Task: estimate the r2SCAN meta-GGA result for Ge2 Sn1 Te3 (space group Immm).
Answer: formation energy -0.1 eV/atom

Q: What does revTPSS give for Cs1 Sb1 (space group P6_3/mmc) (remark: doubtful: it includes the strain energy of another functional's geometry)?
A: The formation energy is 0.6 eV/atom.

Task: estimate the RPBE result for rock-salt VN.
Answer: formation energy -0.8 eV/atom
In experiments on VN (Fm-3m), the formation enthalpy is -217.3 kJ/mol (B1).

Task: estimate the revPBE result for Hf4 N5 Nb1 (space group I4/mmm) (remark: doubtful: it includes the strain energy of another functional's geometry).
Answer: formation energy -1.6 eV/atom

Q: What does DFT-LDA give for Be2 Li2 S1 Si1 (space group P4mm)?
A: The formation energy is -0.5 eV/atom.

Q: What does MACE-MPA-0 (machine-learned potential) give for VWCrN3 (space group P3m1)?
A: The formation energy is -0.6 eV/atom.

Task: estimate the PBE+U result for Ni1 O6 Os2 (space group R-3m).
Answer: formation energy -1.2 eV/atom

Task: estimate the DFT (PBE) result for Hf1 N3 Nb1 Ti1 (space group P3m1).
Answer: formation energy -1.5 eV/atom

Task: estimate the SevenNet-l3i5 (machine-learned potential) result for ErRh3C (space group Pm-3m).
Answer: formation energy -0.6 eV/atom

Q: What does r2SCAN meta-GGA give for As2 Mg3 O2 Pb2 (space group I4/mmm)?
A: The formation energy is -1.1 eV/atom.

Task: estimate the r2SCAN meta-GGA result for K5 Li1 S6 (space group Amm2) (remark: doubtful: it includes the strain energy of another functional's geometry).
Answer: formation energy -1.1 eV/atom

Task: estimate the DFT (PBEsol) result for Ba2 Ga1 O6 Os1 (space group Fm-3m) (remark: not the ground state).
Answer: formation energy -2.1 eV/atom

Task: estimate the DFT-LDA result for Ge2 Sb1 Sc1 Te5 (space group R3m) (remark: doubtful: it includes the strain energy of another functional's geometry).
Answer: formation energy -0.4 eV/atom

Q: What does SevenNet-l3i5 (machine-learned potential) give for Cu4InGa3O8 (space group P-3m1)?
A: The formation energy is -1.3 eV/atom.

Task: estimate the DFT (PBEsol) result for Ti2NbCN2 (space group Immm).
Answer: formation energy -1.5 eV/atom

Q: What does SCAN give for Ag1 B1 C1 (space group P6_3/mmc) (remark: doubtful: it includes the strain energy of another functional's geometry)?
A: The formation energy is 0.3 eV/atom.

Task: estimate the PET-MAD-S 1.6 (machine-learned potential) result for Br3 Cs2 F3 Ga2 (space group R3m).
Answer: formation energy -2.0 eV/atom

Q: What does DFT (PBE) give for IrVO4 (space group P-421m)?
A: The formation energy is -1.6 eV/atom.

Q: What does DFT-LDA give for Nb1 Si4 Ta3 (space group Pmmm) (remark: doubtful: it includes the strain energy of another functional's geometry)?
A: The formation energy is -0.1 eV/atom.

Task: estimate the DFT (PBE) result for Au1 In2 Sb2 (space group C2/c).
Answer: formation energy 0.0 eV/atom

Q: What does DFT-LDA give for C3 Ge3 Si5 Ta1 (space group P3m1) (remark: doubtful: it includes the strain energy of another functional's geometry)?
A: The formation energy is 0.4 eV/atom.

Q: What does SevenNet-0 (machine-learned potential) give for In1 Se2 Ta1 (space group P-6m2)?
A: The formation energy is -0.7 eV/atom.

Q: What does DFT (PBE) give for L11 NiCu?
A: The formation energy is 0.0 eV/atom.

Q: What does DFT (PBEsol) give for Al2 N5 Sc2 Y1 (space group R3m)?
A: The formation energy is -1.6 eV/atom.

Q: What does DFT (PBEsol) give for C1 N2 Ta2 Ti1 (space group P-3m1)?
A: The formation energy is -1.3 eV/atom.

Task: estimate the PET-MAD-S 1.6 (machine-learned potential) result for Au1 Ga3 La1 (space group I-4m2).
Answer: formation energy -0.7 eV/atom

Q: What does SevenNet-0 (machine-learned potential) give for O10 Sr4 Ti3 (space group I4/mmm)?
A: The formation energy is -3.1 eV/atom.

Q: What does DFT (PBEsol) give for Al1 Ga1 S3 (space group Cm)?
A: The formation energy is -0.8 eV/atom.

Q: What does DFT (PBE) give for Cs2 Mg5 Sn1 V2 (space group I4/mmm)?
A: The formation energy is 0.5 eV/atom.

Task: estimate the DFT (PBE) result for Se4 Ti1 Zr1 (space group P-4m2).
Answer: formation energy -0.9 eV/atom

Q: What does RPBE give for Ge1 Hf2 Ni2 Si3 (space group Pm) (remark: doubtful: it includes the strain energy of another functional's geometry)?
A: The formation energy is -0.3 eV/atom.

Q: What does SevenNet-l3i5 (machine-learned potential) give for W2RuPt (space group Pmm2)?
A: The formation energy is -0.2 eV/atom.